DFT results

compound; case; functional; remark; result
amorphous Al2O3 with no adsorbates or capping groups; etch step ClF3(g) → ClF2 (on 1 Al and 1 O) + F (on 1 Al) (ClF3 breaking its Cl-F bond), 1.11 nm² cell; r2SCAN+rVV10; "not checked against measurements; a lower product lies off this path; one patch of a glass that a learned potential made"; relative energy of the product (separated reactants = 0) -3.75 eV
otherwise clean Si(001)-(2×1) surface whose top layer is Ge; "reaction AsH* → As* + H* (decomposition of an adsorbed fragment; the group's H moves to a surface Ge atom that is two bonds from its site) bridging the two atoms of one dimer (Ge and Ge), 2.36 nm² cell"; rev-vdW-DF2//r2SCAN+rVV10; "not checked against measurements; the path was followed in a higher electronic state"; E_rxn 0.46 eV
CH3CH2I* → CH2CH2I* + H* on Mo(110) precovered with 8.9 Cl/nm²; 1.12 nm² cell; RPBE//rev-vdW-DF2; "not checked against measurements; the layer rearranges into a higher form than its reference, and a lower one may exist"; reaction energy with each species adsorbed separately 2.22 eV
the reaction AlH(acac)* → AlH* + acac* on Al/Cu-terminated θ-CuAl2(101); acac: acetylacetonate; optB88-vdW//rev-vdW-DF2; this method puts whole depositions too far uphill; reaction energy with each species adsorbed separately 0.92 eV